DFT results

Calculations on hexagonal diamond Si (+3% (0001) biaxial strain) with EDIP (force field) yield a softest optical mode frequency at q = 0 (negative if unstable) of 178.8 cm^-1. With PET-MAD-S 1.6+D3(BJ) (machine-learned potential), we obtain for trigonal YSc2N3 (No. 164) a second-order elastic constant C44 of 154.2 GPa, a VRH Poisson's ratio of 0.169, a longitudinal sound speed in the polycrystalline material of 8.671 km/s, a v_t (polycrystal) of 5.471 km/s and a Debye temperature Θ_D from the average sound velocity of 778.0 K. Calculations on rhombohedral Zr2V3N5 (No. 166) (-2.25% [0001] uniaxial strain, lateral dimensions fixed) with DFT-PBE yield a D(E) averaged from about 0.2 eV below to about 0.2 eV above E_F of 0.706 states/eV per atom, an energy difference ΔE with respect to the unstrained lattice of 6.692 meV atom⁻¹ and a uniaxial stress (+ tensile, − compressive) of -10.06 GPa. Calculations on hexagonal LaYRu6Sn4 (No. 191) with DFT-PBE (remark: doubtful) yield a magnetic moment per atom of 0.18 Bohr magnetons per atom. With B3LYP, we obtain for GaAlPSb (R3m) (+2% biaxial strain in the (0001) plane, other dimensions held) a calculated minimum direct energy gap of 1.218 eV. With DFT-PBE, we obtain for orthorhombic SrPbHfTiO6 (No. 47) a harmonic mean of the directional hole effective masses of 0.517 m_0. Calculations on tetragonal SrAl2ZrO6 (No. 123) (at 6 GPa) with DFT-PBEsol yield a calculated minimum direct energy gap of 2.337 eV. Calculations on monoclinic ordered PbHgS0.5Se1.5 (No. 6) with PET-OMat-S (machine-learned potential) yield a B_0 of 37 GPa. Calculations on tetragonal TiCoAl2 (No. 139) with DFT (LDA) yield a D(E) averaged from about 0.2 eV below to about 0.2 eV above E_F of 0.946 states/eV per atom, an average Fermi velocity of 1.756 10⁵ m/s, a spin polarization near the Fermi level of 57.73 % and a largest atomic spin magnetic moment of 0.724 μ_B. With PET-OMat-S (machine-learned potential), we obtain for hexagonal ordered PdIrGe0.5Si0.5 (No. 187) (remark: without LO-TO splitting) a highest-frequency Γ mode without LO–TO splitting of 280 cm^-1. Calculations on tetragonal MnCoAl2 (No. 123) with DFT-PBE yield a mass density of 5.704 g/cc, an average distance from each atom to its closest neighbor of 2.513 Å, an a-axis length of 4.124 Å, a lattice parameter c of 2.872 Å and an average of the 8 shortest interatomic distances from the Co site of 2.513 Å. With DFT-PBEsol, we obtain for rhombohedral Ga2SbBi (No. 160) (with the lattice vectors of Al2SbBi) a softest optical mode frequency at q = 0 (negative if unstable) of 35.07 cm^-1. Calculations on hexagonal ordered Ge0.75Si0.25 (No. 187) (uniaxial strain ∥ [0001]: -1%) with DFT-PBE yield a softest optical mode frequency at q = 0 (negative if unstable) of 48.77 cm^-1. Calculations on SnGeSi (P3m1) with PBE+D3(BJ) yield a D(E) averaged from about 0.2 eV below to about 0.2 eV above E_F of 0.039 states/eV per atom. Calculations on TaCo3 (Pm-3m) (on the lattice of TaRu3) with DFT-PBE yield a D(E) averaged from about 0.2 eV below to about 0.2 eV above E_F of 1.021 states/eV per atom, an average Fermi velocity of 1.946 10⁵ m/s, a spin polarization near the Fermi level of -91.65 %, an isotropic shear modulus μ (Hill approximation) of 51.91 GPa, an aggregate Young's modulus Y (VRH) of 128.7 GPa and a second-order elastic constant C11 of 118.5 GPa. With optB88-vdW, we obtain for L12 ScPt3 (No. 221) a B_0 of 202 GPa. With DFT-PBEsol, we obtain for rhombohedral Zr2RhAuSn2 (No. 160) a B_0 of 133 GPa. With PET-OMat-S (machine-learned potential), we obtain for trigonal Ag2CuSn (No. 156) a B_0 of 76 GPa. With DFT (LDA), we obtain for α-SnO (P4/nmm) (+2% biaxial strain in the (001) plane, other dimensions held) (remark: without LO-TO splitting) a highest-frequency Γ mode without LO–TO splitting of 436 cm^-1. With revTPSS, we obtain for FePO4-II a magnetic moment per atom of 0.83 Bohr magnetons per atom. Calculations on trigonal HfSSe (No. 156) with GW (G0W0@PBE) yield a calculated energy band gap of 1.36 eV. Calculations on trigonal GeSi2 (No. 164) with GW (G0W0@PBE) yield a calculated energy band gap of 0.93 eV. Calculations on orthorhombic Mo3NbSe8 (No. 25) with DFT (LDA) (remark: doubtful) yield a D(E) averaged from about 0.4 eV below to about 0.4 eV above E_F of 0.280 states/eV per atom. With DFT-HSE06, we obtain for trigonal ordered Mg0.5Zn0.5S0.5Se0.5 (No. 156) a calculated minimum direct energy gap of 2.676 eV. With DFT (LDA), we obtain for AlCNi3 (Pm-3m) (-2.25% biaxial strain in the (001) plane, other dimensions held) a calculated energy band gap of 0.00 eV. With DFT-PBEsol, we obtain for hexagonal TaWAl6 (No. 187) an average volume per atom of 15.4 A^3/atom. With DFT-r2SCAN, we obtain for tetragonal Cu2PbTiO4 (No. 119) (remark: doubtful) a D(E) averaged from about 0.2 eV below to about 0.2 eV above E_F of 0.324 states/eV per atom. With LAK, we obtain for orthorhombic ordered Tl3Si0.5Ge0.5F7 (No. 65) (at 4.5 GPa) a harmonic mean of the directional hole effective masses of 1.089 m_0. With HSEsol, we obtain for orthorhombic RuSe2 (No. 58) (with the lattice vectors of FeSe2) a calculated minimum direct energy gap of 2.223 eV. With AM05, we obtain for orthorhombic Mg3PAs (No. 67) a harmonic mean of the directional hole effective masses of 0.447 m_0. Calculations on β-GaN (uniaxial strain ∥ [001]: +1.6%) with DFT (LDA) yield an energy difference ΔE with respect to the unstrained lattice of 1.584 meV atom⁻¹ and a uniaxial stress (+ tensile, − compressive) of 2.911 GPa. Calculations on rhombohedral V3Cu3O8 (No. 166) with PBE+U yield an a-axis length of 5.978 Å and a lattice parameter c of 14.77 Å.